Sr4CoWO8 (#65) by DFT (r2SCAN) → magnetization M 0.21 μB per atom
LiCoSn$_{4}$ (I4/mcm, no. 140) by DFT (PBE) → magnetization M 0.00 μB per atom